Calculated properties

C4H12F4O2Se2Sn2 [P-1], -2.4% uniaxial deformation along [100]; HSE06+D3 (remark: doubtful: the cell may not be fully relaxed); hole mass (harmonic mean over directions) 2.397 m_e; energy relative to the unstrained cell 0.355 meV/atom; uniaxial stress, positive in tension -0.299 GPa
Sc3InAl2N6 [Amm2]; PBEsol (remark: doubtful); hole mass (harmonic mean over directions) 0.572 m_e